DFT results

| Compound | Symmetry | System | Functional | Remark | Result |
|---|---|---|---|---|---|
| MgZn7Se8 | F-43m | copper dopant on a zinc site, atomically ordered alloy, substitution at the 4b Wyckoff site, 4 neighbouring Se atoms, average site–Se distance 2.47 Å | r2SCAN | - | copper Bader net charge at a total defect charge of -1 0.41 e |
| ferroelectric LiTaO3 | R3c | copper dopant on a tantalum site | r2SCAN | - | copper Bader net charge at a total defect charge of +3 1.45 e; copper Bader net charge at a total defect charge of +2 1.47 e; copper Bader net charge at a total defect charge of -2 1.51 e; copper Bader net charge at a total defect charge of -3 1.28 e; copper Bader net charge at a total defect charge of -4 0.91 e |
| InAl3P4 | P-43m | Cu on Al's site, an ordered alloy | r2SCAN | this charge state isn't settled | copper Bader net charge at a total defect charge of +1 0.38 e |
| CuBr(110) | - | top Cu atom (originally bonded to 3 Br) carrying 1 TMEDA (TMEDA = tetramethylethylenediamine), A = 1.78 nm² per surface cell | r2SCAN+rVV10 | the whole slab distorted, so it may not be the real surface | atoms-in-molecules (AIM) Bader charge of Cu 0.61 e; overall QTAIM (Bader) charge of the ligands 0.15 e; outward relaxation of the Cu atom 1.61 angstrom; shortest bond distance from the Cu atom to the surface 2.41 angstrom; number of remaining Cu–surface bonds 2 |